Computed values

r2SCAN gives PdEu [#63] a net spin moment of 3.48 μB per atom.